Ru at the Σ9 symmetric tilt boundary with GB plane (114) and tilt axis [11̄0] in bcc Mo (Mo substitutional site, 1.5 Å off the boundary plane, 1 solute/0.84 nm²) was studied in DFT (r2SCAN) (remark: this method missed its lab check), where its segregation energy from a substitutional site in bulk Mo (negative if bound) equals -0.80 eV.